Within transition-state theory on rev-vdW-DF2//r2SCAN+rVV10, the etch step (*O)2SiF2 + H(g) → (*O)SiHF2 + *O• (H• breaking the Si-O back bond, from the Si side; once the site has reacted with 1 HF) on F-covered α-cristobalite SiO2(101), 4.9 F per nm² (1.63 nm² cell) (remark: r2SCAN+rVV10 missed its lab check on barriers; semilocal DFT tends to lower or remove radicals' barriers) is found to have a log10 of the rate per vacant site in s⁻¹ for barrier crossing from the gas phase, 1 Torr and 25 °C of -27.5, a log10 of the rate per vacant site in s⁻¹ for barrier crossing from the gas phase, 1 Torr and 250 °C of -13.5 and a log10 of the rate per vacant site in s⁻¹ for barrier crossing from the gas phase, 1 Torr and 600 °C of -6.1. Within transition-state theory on rev-vdW-DF2//r2SCAN+rVV10, the reaction AsH3(g) → AsH2* + H* (dissociative adsorption) at two neighbouring atoms of a step's edge (bare Si and bare Si) on otherwise H-terminated Si(001)-(2×1) with nonrebonded SB steps (4.73 nm² cell) (remark: r2SCAN+rVV10 missed its lab check on barriers; a spin crossing wasn't calculated) is found to have a log₁₀ of the rate of crossing the barrier from the gas, per free site, in s⁻¹, at p = 1 Torr and T = 1000 °C of 4.4.